DFT results

[optB88-vdW] hexagonal ZnNi3Sc2 (P63/mmc), (10-10) slab, film thickness 12.9 Å: DOS near E_F (about ±0.2 eV) = 0.693 states/eV per atom
[PBEsol] monoclinic In3Mg8 (C2/m), (001) slab, film thickness 11.1 Å: DOS near E_F (about ±0.2 eV) = 0.519 states/eV per atom
[HSE06] ZrRhZnIn (F-43m), (110) surface, 6.9 Å film: DOS near E_F (about ±0.2 eV) = 0.530 states/eV per atom
[r²SCAN] tetragonal Ta2ZrN (P4/nmm), (100) slab, film thickness 4.9 Å: DOS near E_F (about ±0.2 eV) = 0.666 states/eV per atom
[r²SCAN] rhombohedral NiFe4 (R-3m), (10-11) slab, film thickness 8.4 Å: DOS near E_F (about ±0.2 eV) = 0.864 states/eV per atom, electron spin polarization in an energy window around E_F = -67.25 %, highest spin magnetic moment among all atomic sites = 3.112 Bohr magnetons
[r2SCAN+SOC] In5S7 (C2/m), (110) surface, 3.6 Å film: DOS near E_F (about ±0.2 eV) = 0.403 states/eV per atom
[PBEsol] Ca2YGa6 (P6/mmm), (10-10) surface, 12.7 Å film (remark: doubtful): DOS near E_F (about ±0.2 eV) = 0.489 states/eV per atom
[optB88-vdW] ScPd2Ga (P63/mmc), (10-10) surface, 11.1 Å film: DOS near E_F (about ±0.2 eV) = 0.665 states/eV per atom
[HSEsol] Ga2Mn2Si, (0001)-oriented film, slab thickness of about 10 Å, indexed in the ordered cell, Ga atoms nearest the surface replaced with Pb: DOS near E_F (about ±0.2 eV) = 0.335 states/eV per atom, electron spin polarization in an energy window around E_F = -28.44 %, highest spin magnetic moment among all atomic sites = 3.607 Bohr magnetons
[r2SCAN+SOC] hexagonal Pd2AsTe (P-6m2): DOS near E_F (about ±0.2 eV) = 0.529 states/eV per atom
[HSE06] rhombohedral GaInAg2Y4 (R-3m), (11-20) slab, film thickness 12.8 Å: DOS near E_F (about ±0.2 eV) = 0.500 states/eV per atom
[HSE06] Ru5Nb3Ti2, (100)-oriented film, thickness ≈ 13 Å, indexed as {211} in the underlying cubic cell, Ni substituted for the outermost Ru: DOS near E_F (about ±0.2 eV) = 0.377 states/eV per atom
[PBEsol] rhombohedral Sc2GeS (R-3m), (10-10) slab, film thickness 4.3 Å: DOS near E_F (about ±0.2 eV) = 0.726 states/eV per atom
[r²SCAN] hexagonal Zn4RhIrSi2 (P-6m2), (11-20) slab, film thickness 8.1 Å: DOS near E_F (about ±0.2 eV) = 0.281 states/eV per atom
[HSE12s] MnFe (P-6m2): DOS near E_F (about ±0.2 eV) = 0.935 states/eV per atom, average v_F = 4.408 10⁵ m/s
[HSE06] Rh2In2Sn (P4/mbm), (100) surface, 7.1 Å film: DOS near E_F (about ±0.2 eV) = 0.480 states/eV per atom
[LDA] InFeTi2, (110)-oriented film, slab thickness of about 8 Å, indexed in the ordered cell, In atoms nearest the surface replaced with Cd: DOS near E_F (about ±0.2 eV) = 0.891 states/eV per atom
[WC] NbNiAl2 (P4/mmm), (110) surface, 10.1 Å film: DOS near E_F (about ±0.2 eV) = 0.472 states/eV per atom
[PBEsol] monoclinic Al5Co4Si (C2/m), (010) slab, film thickness 4.0 Å: DOS near E_F (about ±0.2 eV) = 0.869 states/eV per atom
[r²SCAN] monoclinic Cu4BaP2 (C2/m), (110) slab, film thickness 7.6 Å: DOS near E_F (about ±0.2 eV) = 0.277 states/eV per atom
[PBEsol] Zr2Ti3C5 (Immm), (010) surface, 8.9 Å film: DOS near E_F (about ±0.2 eV) = 0.173 states/eV per atom
[PBEsol] tetragonal GaIr2Ta (I4/mmm), (100) slab, film thickness 8.0 Å (remark: doubtful): DOS near E_F (about ±0.2 eV) = 0.647 states/eV per atom
[PBEsol] Ni5Ge, (100)-oriented film, about 11 Å thick, with cobalt in place of the outermost nickel: DOS near E_F (about ±0.2 eV) = 1.361 states/eV per atom, electron spin polarization in an energy window around E_F = -57.60 %, highest spin magnetic moment among all atomic sites = 1.597 Bohr magnetons
[BEEF-vdW] In6GaSn2 (C2/m), (100) surface, 12.4 Å film (remark: doubtful): DOS near E_F (about ±0.2 eV) = 0.459 states/eV per atom
[vdW-DF3-opt1] NiCu2Al3 (P4/mmm), (110) surface, 10.4 Å film (remark: doubtful): DOS near E_F (about ±0.2 eV) = 0.289 states/eV per atom
[SCAN+rVV10] Pt2Cu (I4/mmm), (001) surface, 22.3 Å film: DOS near E_F (about ±0.2 eV) = 1.255 states/eV per atom
[r²SCAN] YPd3Au4 (Immm), (100) surface, 7.9 Å film: DOS near E_F (about ±0.2 eV) = 0.361 states/eV per atom
[HISS] tetragonal NiNbSi2 (P4/nmm), (100) slab, film thickness 8.9 Å: DOS near E_F (about ±0.2 eV) = 0.247 states/eV per atom, electron spin polarization in an energy window around E_F = -20.72 %, highest spin magnetic moment among all atomic sites = 0.747 Bohr magnetons
[LDA+SOC] tetragonal Ir4Cr (I4/m), (001) slab, film thickness 3.8 Å: DOS near E_F (about ±0.2 eV) = 1.685 states/eV per atom, highest spin magnetic moment among all atomic sites = 2.610 Bohr magnetons, largest absolute orbital contribution to an atom's magnetic moment = 0.021 Bohr magnetons
[r²SCAN] tetragonal La2SbTe3 (P4/nmm), (100) slab, film thickness 11.1 Å: DOS near E_F (about ±0.2 eV) = 0.456 states/eV per atom
[r²SCAN] Fe3Al2B2 (Cmmm), (110) surface, 14.2 Å film: DOS near E_F (about ±0.2 eV) = 0.472 states/eV per atom, electron spin polarization in an energy window around E_F = 3.37 %, highest spin magnetic moment among all atomic sites = 2.415 Bohr magnetons
[r²SCAN] Pt5NiGe3 (Amm2): DOS near E_F (about ±0.2 eV) = 0.262 states/eV per atom